DFT results

formula	space group	system	measured	functional	formation energy [eV per atom]
hexagonal Cs1 Lu1 S2	P6_3/mmc	-	-	HSE06	-1.98
ThAuGe	P-6m2	-	-	r2SCAN	-0.81
triclinic Ba1 N3 W1	P1	-	-	PBEsol	-0.72
orthorhombic Cr1 Li3 O4	Pmn2_1	-	-	HSE06	-2.02
Sm3TaO7	C2221	-	-	r2SCAN	-3.65
LaScS3	Cmcm	-	-	r2SCAN	-2.38
InPb2Bi	P4/mmm	-	-	r2SCAN	0.03
TlSb(AsO4)2	P-3	-	-	r2SCAN	-1.33
orthorhombic Hf1 O3 Pb1	Pna2_1	-	-	r2SCAN	-2.75
monoclinic Mg2 O7 V2	C2/m	-	Mg2 O7 V2 (phase not stated): formation enthalpy -2836 kJ/mol (298 K)	r2SCAN	-2.77
orthorhombic Al1 Ca1 Li1	Pnma	-	-	PBEsol	-0.16
rhombohedral In1 Sn1 Te1	R-3m	-	-	vdW-DF3-opt2	-0.16
hexagonal Cu1 K1 Se1	P6_3/mmc	-	-	HSE06	-0.84
monoclinic Ca1 S3 Se1 Sr1	C2	-	-	HSE06+D3	-1.61
triclinic H1 O4 Rb1 S1	P1	-	H1 O4 Rb1 S1 (orthorhombic): formation enthalpy -273.7 kcal/mol, or -1.696 eV/atom	HSE06	-1.60
vacancy-ordered double perovskite Rb2TiBr6	-	-	formation enthalpy -1517 kJ/mol	r2SCAN	-1.71
tetragonal Be2 Pd1 S3	P-4m2	-	-	HSE06	-0.98
Cu2MgSiSe4	Pmn21	-	-	r2SCAN	-0.64
ScRhH3	Imma	-	-	r2SCAN	-0.53
monoclinic Br1 La1 Se1	P2_1/c	-	-	r²SCAN+rVV10	-2.31
tetragonal Be1 Cl4 Cs1 Li1	I-4	-	-	r²SCAN+rVV10	-2.02
L12 Fe3Ge	-	-	-	r2SCAN	-0.08
monoclinic F3 K1 N1 Nb1	Cc	spin polarisation off	-	r²SCAN+rVV10	-2.63
K2AgFeF6	Fm-3m	-	-	r²SCAN+U	-2.56